With ωB97M-V//ωB97X-D3(BJ), we obtain for gaseous GaH2(OiPr) (name: dihydrido(isopropoxo)gallium) a Ga 4p AO contribution to the excess-electron MO (optimized anion) of 62 %, a Ga 4s AO contribution to the excess-electron MO (optimized anion) of 15 %, a H 1s AO contribution to the excess-electron MO (optimized anion) of 10 %, an O 2p AO contribution to the excess-electron MO (optimized anion) of 7 %, a fraction of the excess-electron orbital not spanned by the occupied free-atom shells at the anion equilibrium geometry of 5 % and an RMS radius of the excess-electron orbital in the relaxed anion of 2.1 Å. With ωB97M-V//ωB97X-D3(BJ), we obtain for gaseous Ga(GeH3)Cl2 (name: dichloro(germyl)gallium) a Ga 4p AO contribution to the excess-electron MO (optimized anion) of 32 %, a Ga 4s AO contribution to the excess-electron MO (optimized anion) of 25 %, a Cl 3p AO contribution to the excess-electron MO (optimized anion) of 16 %, a Ge 4p AO contribution to the excess-electron MO (optimized anion) of 9 %, a H 1s AO contribution to the excess-electron MO (optimized anion) of 6 % and a fraction of the excess-electron orbital not spanned by the occupied free-atom shells at the anion equilibrium geometry of 9 %.